Computed values

r²SCAN+U run on Ca5Zn4V6O24 in I4122 finished: shear modulus μ = 49 GPa, modulus of elasticity = 128 GPa
r²SCAN run on yttrium palladium borocarbide in I4/mmm, #139 finished: cell volume per atom = 12.7 A^3/atom
evGW0 from r²SCAN run on GeSi2O6 in C2, #5 finished: minimum direct band gap (evGW0) = 8.48 eV
r²SCAN+U run on WMo2O6 in P321 (remark: without scattering by spins) finished: a-axis lattice thermal conductivity κ_lat at 300 K (r2SCAN+U, phonon BTE) = 19.26 W m⁻¹ K⁻¹, lattice contribution to the thermal conductivity along b at 300 K (Peierls–Boltzmann equation, r2SCAN with a Hubbard U correction) = 19.26 W m⁻¹ K⁻¹, κ_L along c at 300 K (r2SCAN+U, phonon BTE) = 17.13 W m⁻¹ K⁻¹, r2SCAN+U Boltzmann-transport lattice thermal conductivity κ_l along the highest-κ direction at 300 K = 19.26 W m⁻¹ K⁻¹, average lattice thermal conductivity of the isotopically pure crystal at 300 K (BTE, r2SCAN+U) = 18.98 W m⁻¹ K⁻¹
r²SCAN+rVV10 run on Zr2AlSi in Amm2, #38 finished: ΔE_f = -0.79 eV per atom
r²SCAN+rVV10 run on GaAl2 in P4/nmm, #129 finished: cell volume per atom = 16.3 A^3/atom
r²SCAN run on fluorite calcium fluoride (111) finished: specific surface energy = 0.49 J m⁻²; vs lab value: surface energy 0.45 J/m² ((111) face, 298 K)
r²SCAN run on Ga2Al4O9 (11-23) in P-3c1, #165 finished: specific surface energy = 1.93 J m⁻²
Boltzmann equation in PET-MAD, on a structure that the potential relaxed and DFT didn't run on RbYHgTe3 in Cmcm, #63, temperature: 300 finished: coherence fraction κ_C/κ_L at 300 K (MLIP, BTE) = 15.23 %, Γ_4ph/Γ_total of heat-carrying modes (300 K, BTE, ML potential) = 15.6 %, phonon mean free path at 50% cumulative lattice thermal conductivity at 300 K (BTE, machine-learning potential) = 8.7 nm, κ_lat (a axis, 300 K, MLIP-BTE) = 0.90 W m⁻¹ K⁻¹, BTE-calculated LTC along the b axis at 300 K using a machine-learning force field (MLFF) = 0.26 W m⁻¹ K⁻¹, lattice thermal conductivity along the c axis at 300 K (BTE, MLIP) = 0.68 W m⁻¹ K⁻¹
r²SCAN+rVV10 run on La3RuON4 in P4/mbm, #127 finished: cell volume per atom = 15.1 A^3/atom
r²SCAN run on DyTaN2S in P3m1, #156 (remark: 4f moments left out) finished: net spin moment = 0.00 Bohr magnetons per atom
r²SCAN+rVV10 run on Li3Bi2Te in P4/nmm, #129 finished: cell volume per atom = 25.5 A^3/atom
HSE06 run on Bi2S3 in C2/m finished: m*_DOS,e (HSE06) = 0.82 m₀, HSE06 conduction-band complexity factor = 3.1, HSE06 electron effective mass along the lightest direction = 0.24 m₀, largest principal electron effective mass (HSE06) = 3.59 m₀, minimum vertical separation between the two lowest conduction bands near the CBM (HSE06) = 0.58 eV, assured HSE06 conduction-band complexity factor = 3.1
r²SCAN run on Sr4TaO6 in I4/mcm, #140 finished: B_0 = 105 GPa
r²SCAN run on Y2Pd2O5 in P42/m, #84 finished: cell volume per atom = 12.5 A^3/atom
r²SCAN run on inverse Heusler Fe2CoGa (110) finished: work function Φ = 4.66 eV